Simulation summary

SrCuIn3 [I4mm], Ba substituting for Sr, 1 in 5
functional: BEEF-vdW
substitution energy E_sub: -0.22 eV

Ag2V2TiS6 [C2/m], (110) surface, 9.5 Å film
functional: PET-MAD-S 1.6 (machine-learned potential)
remark: doubtful: the cell, or its vacuum, may be too small for this result
specific surface energy: 0.42 J m⁻²